Calculated properties

Zn2TaN3 (Cmc21)
functional: HSE06 hybrid DFT
complexity factor of the electrons in HSE06: 1.2
electron mass in HSE06, in the lightest direction: 0.45 mₑ
electron mass in HSE06, in the heaviest direction: 1.28 mₑ
least vertical distance from the electrons' band to the next, near its edge, in HSE06: 0.94 eV
assured complexity factor of the electrons in HSE06: 1.2
assured density-of-states mass of the electrons in HSE06: 0.88 mₑ

InGaN2 (I-42d)
functional: HSE06 hybrid DFT
complexity factor of the electrons in HSE06: 0.9
electron mass in HSE06, in the lightest direction: 0.13 mₑ
electron mass in HSE06, in the heaviest direction: 0.14 mₑ
least vertical distance from the electrons' band to the next, near its edge, in HSE06: 2.43 eV
assured complexity factor of the electrons in HSE06: 0.9
assured density-of-states mass of the electrons in HSE06: 0.13 mₑ

β-HfMo2O8 (C2/c)
functional: HSE06 hybrid DFT
complexity factor of the electrons in HSE06: 1
electron mass in HSE06, in the lightest direction: 1.06 mₑ
electron mass in HSE06, in the heaviest direction: 2.14 mₑ
least vertical distance from the electrons' band to the next, near its edge, in HSE06: 0.28 eV
assured complexity factor of the electrons in HSE06: 1
assured density-of-states mass of the electrons in HSE06: 1.59 mₑ

Ba(BrO3)2 (C2/c)
functional: HSE06 hybrid DFT
complexity factor of the electrons in HSE06: 3.4
electron mass in HSE06, in the lightest direction: 0.79 mₑ
electron mass in HSE06, in the heaviest direction: 16.45 mₑ
least vertical distance from the electrons' band to the next, near its edge, in HSE06: 0.30 eV
assured complexity factor of the electrons in HSE06: 3.2
assured density-of-states mass of the electrons in HSE06: 2.97 mₑ

Sr2CaTeO6 (P21/c)
functional: HSE06 hybrid DFT
complexity factor of the electrons in HSE06: 1
electron mass in HSE06, in the lightest direction: 0.47 mₑ
electron mass in HSE06, in the heaviest direction: 0.51 mₑ
least vertical distance from the electrons' band to the next, near its edge, in HSE06: 0.44 eV
assured complexity factor of the electrons in HSE06: 1
assured density-of-states mass of the electrons in HSE06: 0.48 mₑ

LaYO3 (Ibca)
functional: HSE06 hybrid DFT
complexity factor of the electrons in HSE06: 1
electron mass in HSE06, in the lightest direction: 0.57 mₑ
electron mass in HSE06, in the heaviest direction: 0.59 mₑ
least vertical distance from the electrons' band to the next, near its edge, in HSE06: 0.36 eV
assured complexity factor of the electrons in HSE06: 1
assured density-of-states mass of the electrons in HSE06: 0.56 mₑ

MgGa2SiN4 (I-42m)
functional: HSE06 hybrid DFT
complexity factor of the electrons in HSE06: 1
electron mass in HSE06, in the lightest direction: 0.28 mₑ
electron mass in HSE06, in the heaviest direction: 0.35 mₑ
least vertical distance from the electrons' band to the next, near its edge, in HSE06: 0.40 eV
assured complexity factor of the electrons in HSE06: 1
assured density-of-states mass of the electrons in HSE06: 0.30 mₑ

InOF (Pmn21)
functional: HSE06 hybrid DFT
complexity factor of the electrons in HSE06: 1
electron mass in HSE06, in the lightest direction: 0.28 mₑ
electron mass in HSE06, in the heaviest direction: 0.33 mₑ
assured complexity factor of the electrons in HSE06: 1
assured density-of-states mass of the electrons in HSE06: 0.30 mₑ

SrB4O7 (Pmn21)
functional: HSE06 hybrid DFT
complexity factor of the electrons in HSE06: 0.9
electron mass in HSE06, in the lightest direction: 1.14 mₑ
electron mass in HSE06, in the heaviest direction: 1.95 mₑ
least vertical distance from the electrons' band to the next, near its edge, in HSE06: 0.30 eV
assured complexity factor of the electrons in HSE06: 0.9
assured density-of-states mass of the electrons in HSE06: 1.26 mₑ

Ruddlesden–Popper Sr3Ti2O7 (I4/mmm)
functional: HSE06 hybrid DFT
complexity factor of the electrons in HSE06: 3.4
electron mass in HSE06, in the lightest direction: 0.42 mₑ
least vertical distance from the electrons' band to the next, near its edge, in HSE06: 0.07 eV
assured complexity factor of the electrons in HSE06: 3.4
assured density-of-states mass of the electrons in HSE06: 1.41 mₑ
least vertical distance from the electrons' band to the next, near its edge, in HSE06, up to 5 eV: 0.07 eV

BaMg3GeN4 (Cm)
functional: HSE06 hybrid DFT
complexity factor of the electrons in HSE06: 1.5
electron mass in HSE06, in the lightest direction: 0.22 mₑ
electron mass in HSE06, in the heaviest direction: 1.01 mₑ
least vertical distance from the electrons' band to the next, near its edge, in HSE06: 0.85 eV
assured complexity factor of the electrons in HSE06: 1.1
assured density-of-states mass of the electrons in HSE06: 0.34 mₑ

PrTi6As7O24 (P1)
functional: HSE06 hybrid DFT
remark: without spin-orbit coupling
complexity factor of the electrons in HSE06: 0.9
electron mass in HSE06, in the lightest direction: 1.79 mₑ
least vertical distance from the electrons' band to the next, near its edge, in HSE06: 0.17 eV
assured complexity factor of the electrons in HSE06: 0.9
assured density-of-states mass of the electrons in HSE06: 3.09 mₑ
least vertical distance from the electrons' band to the next, near its edge, in HSE06, up to 5 eV: 0.17 eV